Calculated properties

When AlGa3N4 (space group P3m1, no. 156) (+1% biaxial strain in (10-10), no Poisson relaxation) is calculated with PBEsol, the mean nearest-neighbor separation is 1.936 Å, the d_min(Al–first shell) is 1.911 Å and the longest Al bond length in the first coordination shell is 1.928 Å.
When Ni2CoFeB4 (space group Pm, no. 6) (uniaxial ε_[100] = -3.6%, ε_⊥ = 0) is calculated with PBE, the mean nearest-neighbor separation is 1.918 Å, the d_min(B–first shell) is 1.776 Å and the longest B bond length in the first coordination shell is 1.803 Å.
We ran PBE on a 2D slab of CuGaAlS4 and found that its mean nearest-neighbor separation is 2.292 Å, its distance between the outermost atomic planes is 9.322 Å, its unit cell dimension a is 3.624 Å and its average distance from the Cu site to its 3 nearest neighbors is 2.204 Å.
When cubic double perovskite AgBa2O6I (pressurized to 12 GPa) is calculated with PBEsol (remark: doubtful), the mean nearest-neighbor separation is 2.121 Å.